Calculated properties

r²SCAN gives Ga2AlN2Sb (Cm) a bulk modulus of 89 GPa. GGA-PBEsol gives F6 Mn1 Mo1 (R3̄) a bulk modulus of 15 GPa. GGA-PBEsol gives Al1 Ru1 Ta1 (P6̄2m) a bulk modulus of 216 GPa. GGA-PBEsol predicts that ordered Sc₀.₆₂₅In₀.₃₇₅N (R3̄m) has a bulk modulus of 201 GPa. HSE06 gives Hf2 In1 N1 (R3̄m) a bulk modulus of 152 GPa. PET-MAD-S 1.6 (machine-learned potential) predicts that Al3 As2 Cd3 Sb1 Se3 (Cm) has a bulk modulus of 55 GPa. LDA gives molybdenum a bulk modulus of 292 GPa. Measurements on it find a bulk modulus of 261.2 GPa. MACE-MPA-0 (machine-learned potential) gives Ga2 Pt2 Zn1 (P3̄m1) a bulk modulus of 132 GPa.